Calculated properties

We ran r2SCAN ΔSCF on r2SCAN+rVV10 geometries on a surface Ru atom (bonded to 9 Ru, and to 2 C of the adsorbate; 0.1 Å above the adsorbate-free surface's top heavy atom) beside intact adsorbed 2,2,6,6-tetramethyl-3,5-heptanedione (enol) on adsorbate-free Ru(0001) (coverage = 0.63/nm2) (remark: its lab check passed, but had no case like this) and found that its Ru 3d5/2 core-level binding energy relative to EF (calibrated against one experimental peak) is 279.68 eV, its ruthenium 3d5/2 core-electron binding energy shift (ΔCEBE) from the same level in the substrate is -0.32 eV, its Ru 3d5/2 BE shift from the substrate line (initial-state part only) is -0.35 eV and its final-state component of the Ru 3d5/2 CLS (referenced to the substrate line) is 0.03 eV.